Formula, Space group, Method, Remark, Enthalpy of formation [eV/atom], measured
LaAlTaNbO8, P2, HSE06, -, -3.1, -
Fe10Si, "C2/m, monoclinic", HSE06, doubtful: it includes the strain energy of another functional's geometry, -0.1, -
MgHgGa2Al2S6Se2, "P1, triclinic", WC, doubtful: it includes the strain energy of another functional's geometry, -0.9, -
Co3Ni2Si10, I4/mmm, r²SCAN, -, -0.4, -
SrPdTe, "P-6m2, hexagonal", HSE06, doubtful: it includes the strain energy of another functional's geometry, -1.4, -
FeNi3B2, Fmm2, r²SCAN+rVV10, doubtful: it includes the strain energy of another functional's geometry, -0.2, -
LiSr4TaNb2O12, "I4/mmm, tetragonal", MACE-MPA-0 (machine-learned potential), -, -3.0, -
TaIr4Al5, "P4/mmm, tetragonal", HSE06, doubtful: it includes the strain energy of another functional's geometry, -1.0, -
BaSrSnGeN4, "I-4, tetragonal", SCAN, doubtful: it includes the strain energy of another functional's geometry, -0.5, -
Be3HgTeS3, "R3m, rhombohedral", HSE06, -, -0.7, -
Mg5Rh6Bi, "Cmmm, orthorhombic", r²SCAN, -, -0.5, -
PtZn8, "I4/mmm, tetragonal", r²SCAN, -, -0.2, -
Nb4Pd8TlInGa2, Fmmm, PET-MAD-S 1.6 (machine-learned potential), -, -0.3, -
LaRhSi, "P213, cubic", r²SCAN, -, -1.1, -
Ag2Sb2SeS5, "Cm, monoclinic", HSE06, doubtful: it includes the strain energy of another functional's geometry, -0.1, -
Ag7Al3, P-1, optB88-vdW, doubtful: it includes the strain energy of another functional's geometry, 0.0, -
EuIr2Si2, "I4/mmm, tetragonal", PBEsol, -, -1.0, -
Zr3Co3Zn2Hg, "Amm2, orthorhombic", MACE-MPA-0 (machine-learned potential), -, -0.3, -
ZrAg4, "I4/m, tetragonal", LDA, doubtful: it includes the strain energy of another functional's geometry, -0.1, -
Cu3Al2, R-3m, PET-MAD-S 1.6 (machine-learned potential), -, 0.0, Cu3Al2 (phase not stated): formation enthalpy = -26.2 kcal/mol (298 K)
MnFe2Co3, "Cmmm, orthorhombic", LDA, doubtful: it includes the strain energy of another functional's geometry, 0.1, -
breyite (CaSiO3), P-1, HSE06, -, -3.1, "formation enthalpy = -1634 kJ/mol (wollastonite, 298 K, derived from calorimetric measurements)"
Rb3K3Cd6As5P, P31m, PBEsol, -, -0.4, -
AuGaS2, "R-3m, rhombohedral", SevenNet-0 (machine-learned potential), -, -0.4, -
CuIn2Se3Cl, "Cm, monoclinic", HSE06, -, -0.7, -
YScAg4, "Cmmm, orthorhombic", rev-vdW-DF2, doubtful: it includes the strain energy of another functional's geometry, -0.3, -
Li4SrBi2, "R-3m, rhombohedral", r²SCAN, -, -0.8, -
Mn2Fe2Co3, "I4/mmm, tetragonal", PET-OMat-S (machine-learned potential), -, 0.0, -
ZrTiGe, I4/mmm, BLYP, doubtful: it includes the strain energy of another functional's geometry, -0.6, -
LiCuAg2ZrSe4, "P-42m, tetragonal", HSE06, -, -0.9, -
Na3LaCl6, "R-3, rhombohedral", PBEsol, -, -2.1, -
Cu2Sn2As3Sb, "C2, monoclinic", PBEsol, -, 0.0, -